{"formula": "KBiO₂", "sg": "No. 43", "xc": "HSE", "computed minimum direct band gap [eV]": 3.68}
{"formula": "Ba₂HgPdO₄", "sg": "No. 123", "xc": "HSE", "computed minimum direct band gap [eV]": 1.93}
{"formula": "CaYIr₃Al", "sg": "No. 187", "xc": "r²SCAN", "formation energy from the elements [eV atom⁻¹]": -0.81}
{"formula": "NaTaF₆ (sodium hexafluorotantalate)", "sg": "No. 225", "xc": "PBE0", "magnetic moment [μ_B/atom]": 0.00}
{"formula": "Li₇Cu₂Ga", "sg": "No. 74", "case": "NM calculation", "xc": "r²SCAN", "cell volume per atom [Å3/atom]": 14.8}
{"formula": "K₄MoO₄(SO₄)", "sg": "No. 22", "xc": "r²SCAN", "calculated density [g/cm^3]": 2.69, "energy relative to competing phases [meV atom⁻¹]": 31, "cohesive energy Ec [eV atom⁻¹]": 4.61}
{"formula": "TaFeB₃", "sg": "No. 63", "xc": "r²SCAN", "formation energy from the elements [eV atom⁻¹]": -0.53}
{"formula": "LiV₂O₅", "sg": "No. 11", "xc": "r²SCAN+U", "formation energy from the elements [eV atom⁻¹]": -2.39}
{"formula": "YBi₂Cu₂O₄Se₂", "sg": "No. 139", "xc": "r²SCAN+rVV10", "formation energy from the elements [eV atom⁻¹]": -1.58}
{"formula": "Li₂MgCoN₂", "sg": "No. 122", "xc": "r²SCAN", "max. atomic moment [Bohr magnetons]": 2.20, "μ0M [T]": 0.00, "energy by which FM order is favored over the best competing order [meV per magnetic atom]": -95}
{"formula": "Ti₂RhIrBi₂", "sg": "No. 115", "case": "compare: mixture", "xc": "PBE against the same mixture", "PBE decomposition energy Ed (compound minus competing-phase mixture) [meV atom⁻¹]": 67}
{"formula": "CuAuF6", "sg": "R-3", "xc": "r²SCAN", "cell volume per atom [Å3/atom]": 13.0}
{"formula": "HfSiO₄ (hafnium(IV) silicate)", "sg": "No. 141", "xc": "GGA-PBE", "magnetic moment [μ_B/atom]": 0.00}
{"formula": "La₃Y₂Pb₃", "sg": "No. 193", "xc": "r²SCAN", "cell volume per atom [Å3/atom]": 33.1}
{"formula": "Ba2Cd3Al", "sg": "Pma2", "xc": "r²SCAN+rVV10", "calculated density [g/cm^3]": 5.87, "energy relative to competing phases [meV atom⁻¹]": 24, "cohesive energy Ec [eV atom⁻¹]": 2.36, "density of states at the Fermi level [per eV per atom]": 0.72}
{"formula": "SrCd₂P₂", "sg": "No. 164", "xc": "HSEsol", "cell volume per atom [Å3/atom]": 23.2}
{"formula": "La2CuSbS5", "sg": "Ima2", "xc": "r²SCAN+rVV10", "formation energy from the elements [eV atom⁻¹]": -1.57}
{"formula": "SrGeP₂", "sg": "No. 33", "xc": "r²SCAN+rVV10", "formation energy from the elements [eV atom⁻¹]": -0.66}
{"formula": "Tl₆VI₈", "sg": "No. 139", "case": "double counting: following, kelvin: 600", "xc": "PBEsol+DMFT at 600 K", "magnetic-ion share of the DOS at whichever edge of that gap has the smaller share [%]": 39}
{"formula": "AuW₂S₄Br", "sg": "No. 26", "xc": "r²SCAN+rVV10", "calculated density [g/cm^3]": 7.57, "energy relative to competing phases [meV atom⁻¹]": 32, "cohesive energy Ec [eV atom⁻¹]": 4.98}
{"formula": "Mn₂Pd₄AlSb", "sg": "No. 123", "xc": "r²SCAN", "bulk modulus B0 [GPa]": 136}
{"formula": "PrOs₄B₄", "sg": "No. 86", "xc": "GGA-PBE", "calculated density [g/cm^3]": 13.43, "energy relative to competing phases [meV atom⁻¹]": -37, "density of states at the Fermi level [per eV per atom]": 0.76}
{"formula": "Na2AgBi", "sg": "Cmcm", "xc": "r²SCAN", "magnetic moment [μ_B/atom]": 0.00}
{"formula": "Pt4Se3Cl2", "sg": "I-4m2", "xc": "r²SCAN+rVV10", "formation energy from the elements [eV atom⁻¹]": -0.43}